Simulation summary

corundum (Al2O3), carbon interstitial defect, charge state -2
functional: r2SCAN
interatomic distance r(C–Al) to the 4th closest Al atom: 1.98 Å
spring constant along the line from carbon to the 4th closest aluminum atom: 6.9 eV/Å²